GaAl4PSb4 (Cm), neutral Al-on-Sb antisite (next to 3 Al and 1 Ga), 30-atom cell by hybrid DFT (HSE06) (remark: doubtful: the moment doesn't fit the electron count, so bands are partly filled on this k-mesh) → calculated gap between filled and empty levels 0.000 eV, net spin moment of the cell 0.750 μB, largest spin moment on one atom 0.054 μB
Ge2Te2S (Cmc21) by DFT-LDA → density of states within about 0.2 eV of the Fermi level 0.403 states/eV per atom
KRbCo4Se4 (Cmmm) by DFT-LDA (remark: doubtful: it includes the strain energy of another functional's geometry) → energy of mixing from RbCo2Se2 and KCo2Se2 in the I4/mmm structure 3.285 meV/atom
Zr3GeO8 (I-42m), Pd substituting for Zr (4-fold site), 1 in 12 by DFT (PBEsol) → substitution energy 10.61 eV
BaPd2Ag4 (I4/mmm), neutral Pd vacancy defect (VPd), cell size N_atoms = 28 by DFT (r2SCAN) → mean outward shift of the defect site's first shell of neighbours 0.053 Å, largest shift of a host atom 0.098 Å
Al5P3Sb2 (Imm2), (100) surface, 8.1 Å film by DFT (r2SCAN) → calculated band gap 1.47 eV
(110)-oriented VMo3 surface (Fm-3m), 4.4 Å thin film by r2SCAN+SOC → work function 4.53 eV
HfTa2V3C6 (P4mm), neutral Ta vacancy defect (Va(Ta)) (site 1 of 2), 48-atom supercell, referenced to the pure elements by PET-MAD-S 1.6 (machine-learned potential) → formation energy 4.91 eV
NaCu2H2Se2O10 (C2/m) by DFT-LDA → largest spin moment on one atom 0.270 μB
(101)-oriented Cu2P surface (P4/nmm), 12.2 Å thin film by DFT (r2SCAN) → calculated band gap 0.00 eV
RhAgTe4 (P2/m), Sb dopant on an Ag site (SbAg), on 1 of 4 sublattice sites by DFT (r2SCAN) → density of states within about 0.4 eV of the Fermi level 0.378 states/eV per atom
TiCu7Al5 (C2), Si dopant on an Al site (SiAl) (next to 6 Cu), on 1 of 10 sublattice sites by DFT (r2SCAN) → substitution energy 0.22 eV